Computed values

## BaCeO2(O2) in P4_2/mmc, tetragonal
HSE06 results
computed minimum direct energy gap: 3.68 eV
computed E_gap with SO coupling: 3.46 eV

## CsNa2TlHfO4 in Ima2, orthorhombic
r²SCAN+rVV10 results
computed minimum direct energy gap: 3.56 eV